Simulation summary

[DFT (PBE)] trigonal Ir₃CuCo₂Al₆ (P-3m1): electronic density of states near the Fermi level (within about 0.4 eV) = 0.359 states/eV per atom
[rev-vdW-DF2] orthorhombic TaNb₃N₄ (Pmm2), neutral Ta vacancy (V_Ta), cell size N_atoms = 32: electronic density of states near the Fermi level (within about 0.4 eV) = 0.261 states/eV per atom
[DFT (PBEsol)] monoclinic HfTi₅N₆ (P2/m), substitutional W impurity at the Ti site (W_Ti) (site 3 of 3), 10% W substitution: electronic density of states near the Fermi level (within about 0.4 eV) = 0.389 states/eV per atom
[DFT (PBE)] orthorhombic WHfO₄ (Cmmm), substitutional Sc impurity at the W site (Sc_W), 1 out of 4 (remark: doubtful): electronic density of states near the Fermi level (within about 0.4 eV) = 0.433 states/eV per atom
[LAK] gray tin (elemental tin) (remark: doubtful): electronic density of states near the Fermi level (within about 0.4 eV) = 0.045 states/eV per atom
[DFT-LDA] CdSiP2 (P3m1): electronic density of states near the Fermi level (within about 0.4 eV) = 0.275 states/eV per atom
[r2SCAN meta-GGA] ε-Hf₃N₂, neutral Hf vacancy (V_Hf) (3-fold site), cell size N_atoms = 35: electronic density of states near the Fermi level (within about 0.4 eV) = 0.400 states/eV per atom
[PBE+D3(BJ)] monoclinic ZrSnSe₄ (P2/m), substitutional Ga impurity at the Sn site (Ga_Sn), biaxially strained by -3% in (100) (hexagonal {0001}), doped at 1 in 4 (remark: doubtful): electronic density of states near the Fermi level (within about 0.4 eV) = 0.284 states/eV per atom